Calculated properties

| formula | symmetry | case | experiment | functional | remark | calculated band gap [eV] |
|---|---|---|---|---|---|---|
| Ge4SSe7 | C2 | +0.5% biaxial strain in the (010) plane | - | HSE06@PBE | - | 2.61 |
| YAl3N4 | P3m1 | - | - | HSE06@PBE | - | 3.43 |
| Ag2ZnSnS4 | I-42m | +2.4% biaxial strain in the (100) plane | - | PBEsol+D3(BJ) | - | 0.22 |
| GeZr2TiO8 | Pmm2, No. 25 | - | - | DFT (PBE) | - | 2.09 |
| Rh2Cu | I4/mcm | +1.5% biaxial strain in the (100) plane, other dimensions held | - | WC | - | 0.00 |
| HfWTi2O8 | Pm, No. 6 | -4.5% uniaxial strain parallel to [100] | - | DFT (PBEsol) | - | 0.00 |
| 3C-SiC | - | - | band gap 2.2 eV (3C, bulk) | DFT (PBEsol) | - | 1.24 |
| InGaAsSb | Cm | - | - | rVV10 | - | 0.00 |
| InGa2AlO6 | R3, No. 146 | under biaxial strain of +1% in the (0001) plane | - | DFT (PBE) | - | 2.27 |
| ZrSnSi2O8 | Immm, No. 71 | - | - | DFT (PBEsol) | - | 2.40 |
| BiSbSTe2 | R3m, No. 160 | under biaxial strain of -2% in the (0001) plane | - | r2SCAN+D4 | - | 1.11 |
| PbSc2ZrO6 | R32 | at 8 GPa | - | DFT (PBE) | - | 2.20 |
| Pd3Co3Si2 | Pmmm, No. 47 | - | - | DFT (PBEsol) | - | 0.00 |
| CdZn5S3Se3 | Cm, No. 8 | - | - | mBJ | - | 2.95 |
| TaN | F-43m, No. 216 | same cell size and shape as HfN | unstrained TaN (ε, hexagonal, P-62m): band gap 0 eV (a metal, no gap) | optB88-vdW | - | 0.00 |
| HfP2S6 | Fdd2, No. 43 | under biaxial strain of +1% in the (001) plane | - | DFT-LDA | - | 2.26 |
| Al2B2N3P | Pmm2, No. 25 | - | - | rev-vdW-DF2 | - | 1.23 |
| ScInN2 | P3m1, No. 156 | - | - | PBE0 | - | 3.11 |
| CrMnPAs | P3m1, No. 156 | - | - | r2SCAN meta-GGA | - | 0.00 |
| wurtzite AlSb | - | under biaxial strain of +2.4% in the (0001) plane | unstrained AlSb (zincblende, F-43m): band gap 1.6 eV (0 K) | HSE06@PBE | - | 1.11 |
| SnPb4Si | P3m1, No. 156 | pressurized to 3 GPa | - | optB88-vdW | - | 0.00 |
| ZrNbCN | P4/mmm | -0.5% uniaxial strain along [001] | - | vdW-DF-cx | - | 0.00 |
| cubic diamond (C) | - | pressurized to 6 GPa | C (diamond II, Fd-3m) at ambient pressure: band gap 5.47 eV | GW (G0W0@PBE) | - | 5.51 |
| V2SSe3 | P3m1, No. 156 | same cell size and shape as Mo2SSe3 | - | DFT (PBEsol) | - | 0.00 |
| Zn2STe | R3m, No. 160 | - | ZnS0.5Te0.5 (alloy): band gap 2.36 eV | HSEsol | - | 1.17 |
| WZrS3Se | P3m1, No. 156 | +2.4% biaxial (0001) strain at constant perpendicular cell length | - | r2SCAN+D3(BJ) | - | 0.00 |
| Zn2SSe | R3m, No. 160 | pressurized to 2 GPa | - | DFT (PBE) | - | 1.62 |
| Ga4AlP5 | I-4, No. 82 | - | - | HSE06@PBE | - | 2.29 |
| GaAlSb2 | P3m1, No. 156 | - | - | GW (G0W0@PBE) | - | 0.64 |
| InGaAlAs3 | P3m1, No. 156 | same cell size and shape as InGaAlP3 | - | HSEsol | - | 1.48 |
| In3AlN4 | Pm, No. 6 | +1% uniaxial strain parallel to [100] | - | mBJ | - | 1.32 |
| Ge5Si3 | Cm | -3% uniaxial strain along [010] | - | AM05 | doubtful: the k-points may have missed a band edge, or a crossing of bands | 0.00 |